## hafnium titanate [No. 14], +2% uniaxial deformation along [100], cell otherwise fixed
PBEsol results
mean NN distance: 1.978 Å
shortest bond length from O to its first coordination sphere: 1.953 Å
maximum first-shell bond length around oxygen: 2.107 Å

## CaNa4CS [No. 187], [11-20]–[0001] shear strain: +4.5%
PBEsol results
mean NN distance: 2.685 Å
shortest bond length from C to its first coordination sphere: 2.594 Å
maximum first-shell bond length around carbon: 2.595 Å

## TaC [P63mc], on the lattice of TaN
r²SCAN results
mean NN distance: 2.040 Å
average C-site bond length (4 nearest neighbors): 2.058 Å

## In4AsN3 [No. 215], +2.25% uniaxial deformation along [111], cell otherwise fixed
PBE results
mean NN distance: 2.290 Å
shortest bond length from N to its first coordination sphere: 2.250 Å
maximum first-shell bond length around nitrogen: 2.272 Å

## Hf4Al2CN [P-3m1], -2.4% biaxial strain in the (0001) plane, other dimensions held
PBE results
mean NN distance: 2.402 Å
shortest bond length from Al to its first coordination sphere: 2.920 Å
maximum first-shell bond length around aluminum: 3.164 Å

## SnSi7C8 [Cm], +4.5% shear strain between [001] and [010]
r²SCAN results
mean NN distance: 1.887 Å
shortest bond length from Sn to its first coordination sphere: 2.055 Å
maximum first-shell bond length around tin: 2.134 Å

## intermetallic AgCu3Ni2Sn2 [No. 6], (001)-plane biaxial strain: +2%, cell clamped out of plane
PBEsol results
mean NN distance: 2.614 Å
shortest bond length from Ni to its first coordination sphere: 2.625 Å
maximum first-shell bond length around nickel: 2.949 Å

## CoNiSi2 (cobalt nickel silicide) [No. 123], lattice parameters set to CoPtSi2 values
PBEsol results
mean NN distance: 2.505 Å
average Ni-site bond length (14 nearest neighbors): 2.698 Å

## 4H-germanium, (10-10)-plane biaxial strain: +3%, cell clamped out of plane
PBEsol results
mean NN distance: 2.491 Å
shortest bond length from Ge to its first coordination sphere: 2.491 Å
maximum first-shell bond length around germanium: 2.544 Å

## Sr2HfTiO6 [P4/mmm], +3% biaxial strain in the (001) plane, other dimensions held
PBEsol results
mean NN distance: 2.179 Å
shortest bond length from Sr to its first coordination sphere: 2.876 Å
maximum first-shell bond length around strontium: 2.906 Å

## intermetallic ScAg4 [No. 87], lattice parameters set to ScCd4 values
PBEsol results
mean NN distance: 2.994 Å
average Ag-site bond length (12 nearest neighbors): 3.087 Å

## HfSeTe [No. 187], lattice parameters set to MoSeTe values
PBE+D3(BJ) results
mean NN distance: 2.741 Å
average Hf-site bond length (6 nearest neighbors): 2.741 Å

## GaIn7Te4Se4 [No. 6], +2% uniaxial deformation along [100], cell otherwise fixed
r2SCAN+D3(BJ) results
mean NN distance: 2.693 Å
shortest bond length from Ga to its first coordination sphere: 2.526 Å
maximum first-shell bond length around gallium: 2.641 Å

## MnFe4B2P [I4/mcm], -4.5% biaxial strain in the (100) plane, other dimensions held
PBEsol results
mean NN distance: 2.008 Å
shortest bond length from Mn to its first coordination sphere: 2.056 Å
maximum first-shell bond length around manganese: 2.146 Å

## Mn3Fe3GaGe (manganese iron gallium germanide) [No. 99], (001)-plane biaxial strain: +2.25%, cell clamped out of plane
PBE results
mean NN distance: 2.601 Å
shortest bond length from Mn to its first coordination sphere: 2.608 Å
maximum first-shell bond length around manganese: 2.632 Å

## B2 CoAl [Pm-3m], on the lattice of CoFe
PBEsol results
mean NN distance: 2.424 Å
average Al-site bond length (8 nearest neighbors): 2.424 Å

## Ga2In2P3Sb [No. 38], [001]–[010] shear strain: +1.5%
PBEsol results
mean NN distance: 2.461 Å
shortest bond length from P to its first coordination sphere: 2.388 Å
maximum first-shell bond length around phosphorus: 2.607 Å

## YAl3N4 (yttrium aluminum nitride) [No. 65], (001)-plane biaxial strain: +3%, cell clamped out of plane
PBE results
mean NN distance: 2.149 Å
shortest bond length from Al to its first coordination sphere: 2.084 Å
maximum first-shell bond length around aluminum: 2.213 Å

## Al3NO3 [R-3m], +2% uniaxial strain along [0001], other dimensions held
PBEsol results
mean NN distance: 1.868 Å
shortest bond length from Al to its first coordination sphere: 1.844 Å
maximum first-shell bond length around aluminum: 1.990 Å

## Mg2Hg3STe4 [Cm], on the lattice of Mg2Cd3STe4
PBE results
mean NN distance: 2.720 Å
average Hg-site bond length (4 nearest neighbors): 2.817 Å

## KLaZr2O6 (potassium lanthanum zirconium oxide) [No. 121], (100)-plane biaxial strain: +4.5%, cell clamped out of plane
PBEsol results
mean NN distance: 2.250 Å
shortest bond length from O to its first coordination sphere: 2.126 Å
maximum first-shell bond length around oxygen: 2.210 Å

## InAl5N6 (indium aluminum nitride) [No. 146], lattice parameters set to GaAl5N6 values
PBE results
mean NN distance: 1.890 Å
average In-site bond length (4 nearest neighbors): 2.101 Å

## rock salt lanthanum mononitride [No. 225], [110]–[001] shear strain: +4.5%
r²SCAN results
mean NN distance: 2.650 Å
shortest bond length from N to its first coordination sphere: 2.650 Å
maximum first-shell bond length around nitrogen: 2.651 Å

## VMoN2 (vanadium molybdenum nitride) [No. 164], +3% uniaxial deformation along [0001], cell otherwise fixed
r²SCAN results
mean NN distance: 2.117 Å
shortest bond length from V to its first coordination sphere: 2.086 Å
maximum first-shell bond length around vanadium: 2.086 Å